Calculated properties

## O-vacancy defect near the interface between Al2O3 and GaN(0001), a-Al2O3/GaN(0001) Ga-face, interface 1, 3.6 Å into the a-Al2O3, site bonded to 3 Al
HSE06 hybrid DFT results
remark: one site in one model
integrated spin density in charge state 0: 0.00 Bohr magnetons
shortest Al-Al distance across the vacancy in charge state 0: 2.92 Å

## O vacancy next to 2 substitutional N on 2 neighboring O sites, near the interface of amorphous Al2O3 on amorphous InGaZnO4, d_int = 2.0 Å (in a-Al2O3, from interface #1)
HSE06 hybrid DFT results
remark: one site in one model
integrated spin density in charge state +3: 1 Bohr magnetons
maximum on-site spin moment from Hirshfeld partitioning, on N, charge state +3: 0.65 Bohr magnetons

## nitrided SiO2 layer on Si(110), Si dangling bond (backed by three Si, a centre of the Pb family) near the interface, 0.8 Å from interface 1 on the Si side
HSE06 hybrid DFT results
remark: one site in one model
integrated spin density in charge state +1: 0.00 Bohr magnetons
shortest interatomic distance from the Si atom to a bonded neighbor, Si, charge state +1: 2.301 Å
IAO partial charge on Si (charge state +1): 0.13 e

## interstitial H near the interface of amorphous Al2O3 on amorphous InGaZn4O7, 3.9 Å into the amorphous InGaZn4O7 from interface 2, bonded to 1 O at charge +1, bonded to 1 In + 1 Zn at charge -1
HSE06 hybrid DFT results
remark: one site in one model
integrated spin density in charge state 0: 1 Bohr magnetons
IAO partial charge on H (charge state 0): -0.03 e
maximum on-site spin moment from Hirshfeld partitioning, on H, charge state 0: 0.56 Bohr magnetons

## V_O defect in the interface region of a-SiO2 on a-InGaZnO4, interface model 2, 5.7 Å deep in the a-SiO2 layer measured from interface 1, bonded to 2 Si
HSE06 hybrid DFT results
remark: one site in one model
integrated spin density in charge state +2: 0.00 Bohr magnetons
shortest Si-Si distance across the vacancy in charge state +2: 4.50 Å

## interstitial H near the interface of amorphous HfO2 on amorphous InGaZn4O7, 6.4 Å into the amorphous InGaZn4O7 from interface 2, bonded to 1 O at charge +1, bonded to 1 Ga at charge -1
HSE06 hybrid DFT results
remark: one site in one model
integrated spin density in charge state +1: 0.00 Bohr magnetons
nearest-neighbor distance of the H atom, to O, charge state +1: 0.967 Å
IAO partial charge on H (charge state +1): 0.36 e

## Si dangling bond back-bonded to two Si and one O near the interface of the ZrO2/SiO2/Si(001) stack, 0.6 Å into the silicon from its upper (001) interface with SiO2 (interface 1)
HSE06 hybrid DFT results
remark: one site in one model
integrated spin density in charge state 0: 1 Bohr magnetons
nearest-neighbor distance of the Si atom, to O, charge state 0: 1.659 Å
IAO partial charge on Si (charge state 0): 0.52 e
maximum on-site spin moment from Hirshfeld partitioning, on Si, charge state 0: 0.55 Bohr magnetons

## C dangling bond (backed by three C, a C on a Si site of the top layer) with N in place of the C near the interface of SiO2 on the polar faces of 4H-SiC (model 4), at a depth of 1.1 Å in 4H-SiC, measured from interface 1 between its Si face (0001) and SiO2
HSE06 hybrid DFT results
remark: one site in one model
integrated spin density in charge state -1: 1 Bohr magnetons
nearest-neighbor distance of the N atom, to C, charge state -1: 1.5 Å
IAO partial charge on N (charge state -1): -0.31 e
maximum on-site spin moment from Hirshfeld partitioning, on N, charge state -1: 0.55 Bohr magnetons

## pair of substitutional O atoms on adjacent top and bottom S sites in freestanding monolayer 2H-MoS2
HSE06 hybrid DFT results
remark: such sites, shapes and spins missed their lab check
net spin magnetic moment (q = 0): 0.0 Bohr magnetons

## missing O atom near the interface of amorphous HfO2 with amorphous InGaZnO4, a-InGaZnO4 side, 2.7 Å from interface 1, local coordination 1 Ga + 1 In + 1 Zn
HSE06 hybrid DFT results
remark: one site in one model
integrated spin density in charge state 0: 0.00 Bohr magnetons
shortest Zn-In distance across the vacancy in charge state 0: 2.91 Å

## N vacancy near the interface of SiO2 on Si3N4, 3.1 Å deep in the a-Si3N4 layer measured from interface 1, bonded to 3 Si
HSE06 hybrid DFT results
remark: one site in one model
integrated spin density in charge state +3: 0.00 Bohr magnetons
shortest Si-Si distance across the vacancy in charge state +3: 4.33 Å

## O vacancy with extra H and F, near the a-HfO2/a-In2O3 interface, d_int = 0.0 Å (in a-HfO2, from interface #1)
HSE06 hybrid DFT results
remark: one site in one model
integrated spin density in charge state +2: 0.00 Bohr magnetons

## Ag dissolved interstitially in a-Si:H with 10% H, total cell charge 0, mean over cells of the lowest-energy site
r2SCAN meta-GGA results
remark: a learned potential made the glass; charge or spin leaves the guest in some cells
total spin magnetic moment: 1 Bohr magnetons

## H adatom on freestanding monolayer 1T-ZrS2
HSE06 hybrid DFT results
remark: such sites, shapes and spins missed their lab check
net spin magnetic moment (q = +1): 0.0 Bohr magnetons
distance from H to the nearest S atom, charge state q = +1: 1.34 Å
height of hydrogen above the surface atomic plane of the 2D layer (charge state +1): 1.29 Å
Bader partial charge on the H atom, cell charge +1: 0.09 e
net spin magnetic moment (q = -1): 0.0 Bohr magnetons
distance from H to the nearest Zr atom, charge state q = -1: 1.81 Å

## an O vacancy near the interface of Al2O3 on As-terminated In0.5Ga0.5As(001), 2.8 Å into the amorphous Al2O3 from interface 1, the upper As-terminated (001) face of In0.5Ga0.5As against Al2O3, at a site bonded to 3 Al
HSE06 hybrid DFT results
remark: one site in one model
integrated spin density in charge state 0: 0.00 Bohr magnetons
shortest Al-Al distance across the vacancy in charge state 0: 2.66 Å

## C_Se–V_Se complex with the vacancy across the layer in free-standing monolayer 2H-WSe2
HSE06 hybrid DFT results
remark: such sites, shapes and spins missed their lab check
net spin magnetic moment (q = -1): 1 Bohr magnetons
distance from C to the nearest W atom, charge state q = -1: 1.96 Å
Bader partial charge on the C atom, cell charge -1: -1.35 e

## isolated antimony adatom on an unsupported 2H-MoSe2 monolayer
HSE06 hybrid DFT results
remark: such sites, shapes and spins missed their lab check
net spin magnetic moment (q = +1): 2 Bohr magnetons
distance from Sb to the nearest Se atom, charge state q = +1: 2.60 Å
height of antimony above the surface atomic plane of the 2D layer (charge state +1): 2.52 Å
Bader partial charge on the Sb atom, cell charge +1: 0.54 e
net spin magnetic moment (q = 0): 3 Bohr magnetons
distance from Sb to the nearest Se atom, charge state q = 0: 3.90 Å

## S substituting for P in free-standing puckered monolayer black phosphorus
HSE06 hybrid DFT results
remark: such sites, shapes and spins missed their lab check
net spin magnetic moment (q = -1): 0.0 Bohr magnetons
distance from S to the nearest P atom, charge state q = -1: 2.14 Å
Bader partial charge on the S atom, cell charge -1: -0.64 e

## O vacancy near the interface of amorphous HfO2 on monolayer WSe2, 3.5 Å deep in the a-HfO2 layer measured from interface 2, bonded to 4 Hf
HSE06+D3(BJ) results
remark: one site in one model
integrated spin density in charge state +1: 1 Bohr magnetons
shortest Hf-Hf distance across the vacancy in charge state +1: 3.13 Å
maximum on-site spin moment from Hirshfeld partitioning, on Hf, charge state +1: 0.39 Bohr magnetons

## an O vacancy with added H near the interface of HfO2 on Si(001), 0.3 Å into the amorphous HfO2 from interface 1, the upper (001) face of Si against HfO2
HSE06 hybrid DFT results
remark: one site in one model; the passivant doesn't stay bonded at the defect
integrated spin density in charge state +3: 0.00 Bohr magnetons
nearest-neighbor distance of the H atom, to O, charge state +3: 0.966 Å
IAO partial charge on H (charge state +3): 0.41 e

## near-interface N_O plus H in an a-HfO2/a-In3GaZn2O8 stack, d_int = 6.4 Å (in a-In3GaZn2O8, from interface #1)
HSE06 hybrid DFT results
remark: one site in one model
integrated spin density in charge state 0: 0.00 Bohr magnetons

## Si4O5N2/Si(001) interface with a nearby nitrogen vacancy, 0.6 Å into the Si from interface 1, at a site bonded to 3 Si
HSE06 hybrid DFT results
remark: one site in one model
integrated spin density in charge state -1: 0.00 Bohr magnetons
shortest Si-Si distance across the vacancy in charge state -1: 2.32 Å

## N_Te–V_Te complex with the vacancy across the layer in free-standing monolayer 2H-MoTe2
HSE06 hybrid DFT results
remark: may be a broken-symmetry spin state; such sites, shapes and spins missed their lab check
net spin magnetic moment (q = -2): 3 Bohr magnetons

## isolated B atom on suspended pristine monolayer h-BN, as landed
rev-vdW-DF2 on r2SCAN+rVV10 geometries results
net magnetic moment: 1 Bohr magnetons